Computed values

HISS gives Bi at the Sn position (site 2 of 3) in La2Pt3AgSn4 (P-4m2) (1 in 16) a N(E) within ~0.4 eV of EF of 0.341 states/eV per atom. DFT (PBEsol) predicts that a neutral Ta vacancy (site 1 of 2) in Ta3NbW4 (Pmmm) (32-atom cell) has a N(E) within ~0.4 eV of EF of 0.777 states/eV per atom. HSE06 hybrid DFT predicts that Cd substituting for Ti in AlB2-type TiB2 (P6/mmm) (1 in 8) has a N(E) within ~0.4 eV of EF of 0.139 states/eV per atom. r2SCAN+D3(BJ) gives a neutral S vacancy (site 2 of 3) in TaMo3S6Se2 (P-6m2) (48-atom cell) a N(E) within ~0.4 eV of EF of 0.245 states/eV per atom. r2SCAN+D3(BJ)-ATM+SOC gives B2 YIn (Pm-3m) a N(E) within ~0.4 eV of EF of 0.522 states/eV per atom. HSE06 hybrid DFT predicts that Ti at the Co position in Co3Si (P6_3/mmc) (1 in 18) has a N(E) within ~0.4 eV of EF of 0.428 states/eV per atom. BEEF-vdW predicts that GaAl3N2As2 (P3m1) has a N(E) within ~0.4 eV of EF of 0.115 states/eV per atom. rVV10 gives the neutral Te vacancy in Zr3SSe4Te (P3m1) (36-atom cell) a N(E) within ~0.4 eV of EF of 0.339 states/eV per atom. r2SCAN meta-GGA predicts that a neutral C interstitial in Nb3W5 (Im-3m) (32-atom cell) has a N(E) within ~0.4 eV of EF of 0.466 states/eV per atom. rev-vdW-DF2 gives Ni3Si (P6_3/mmc) a N(E) within ~0.4 eV of EF of 0.770 states/eV per atom. r2SCAN meta-GGA predicts that the neutral Al vacancy (site 4 of 4) in LaSc3Al8 (Cm) (36-atom cell) has a N(E) within ~0.4 eV of EF of 0.588 states/eV per atom. r2SCAN+SOC predicts that a neutral Ga-on-Rh antisite in Sc4RhZnGa2 (R-3m) (32-atom cell) has a N(E) within ~0.4 eV of EF of 0.485 states/eV per atom. rMS-RPBEl predicts that RuPdSi4 (R-3m) has a N(E) within ~0.4 eV of EF of 0.367 states/eV per atom. r2SCAN meta-GGA predicts that the neutral Ba vacancy in BaPt2P (I4_1/amd) (32-atom cell) has a N(E) within ~0.4 eV of EF of 0.406 states/eV per atom. vdW-DF-C09 predicts that K substituting for La (14-fold site) in La4YCu5 (P4/mmm) (25% K) has a N(E) within ~0.4 eV of EF of 0.925 states/eV per atom. HSE06 hybrid DFT gives Zr3Al2O (P4_132) a N(E) within ~0.4 eV of EF of 0.330 states/eV per atom.